Q: What does PET-OMat-S (machine-learned potential) give for the (010) surface of PbSnSSe in Cm (12.6 Å film)?
A: The surface energy is 0.18 J/m².

Q: What does HSE06 give for Nb₃Ta₂HfN₆ in P6̄m2, #187?
A: The electronic density of states near the Fermi level (within about 0.4 eV) is 0.151 states/eV per atom.

Q: What does r2SCAN+D3(BJ) give for a neutral Sn-on-S antisite (site 5 of 9) in Sn4PtS9Se in P3m1 (45-atom cell, from the pure elements)?
A: The ΔE_f is 2.35 eV.

Task: estimate the r2SCAN result for the (110) surface of Hf3Ru2Pd in P4/mmm (9.0 Å film).
Answer: WF 4.25 eV

Q: What does r2SCAN give for Cu on the Ga site (Cu(Ga)) in ordered BaGa₀.₅Al₀.₅ in R3m, #160 (1-in-7 replacement)?
A: The energy of substitution is 1.26 eV.

Q: What does HSE06 give for the (110) facet of antifluorite rubidium monoxide (19.0 Å thick film)?
A: The calculated band gap E_g is 1.76 eV.

Task: estimate the optB88-vdW result for Sn on the Ir site (Sn(Ir)) in IrBaCsH₆ in F4̄3m, #216 (1-in-8 replacement) (remark: doubtful).
Answer: net spin magnetic moment per cell 0.000 Bohr magnetons and largest local spin magnetic moment μ_spin 0.000 Bohr magnetons

Task: estimate the r2SCAN result for Zr₂HfMg₃N₆ in C2/m, #12.
Answer: crystal density 6.322 g/cm3, mean nearest-neighbor separation 2.221 Å, unit-cell parameter a 5.541 Å, lattice parameter b 9.598 Å, c 5.439 Å and β angle of the conventional unit cell 109.9 °

Task: estimate the r2SCAN result for Ni on the Au site (Ni(Au)) (14-fold site) in Au₃Ca₄Sb in I4/mmm, #139 (1-in-12 replacement) (remark: doubtful).
Answer: net spin magnetic moment per cell 0.622 Bohr magnetons

Q: What does r2SCAN give for Pt₂NiCoFe₁₂ in I4/mmm, #139?
A: The mean atomic volume is 12.3 Å^3/atom.

Task: estimate the r2SCAN result for a neutral Co-on-Nb antisite (Co(Nb)) in CoNb₃ in Pm3̄n, #223 (supercell of 32 atoms, under niobium-rich conditions).
Answer: ΔE_f 0.94 eV

Q: What does PET-OMAD-S (machine-learned potential) give for a neutral vacant Cu site (Va(Cu)) (site 2 of 3) in Cu₅S₄ in I4̄2m, #121 (supercell of 36 atoms, under copper-rich conditions)?
A: The ΔE_f is 1.30 eV.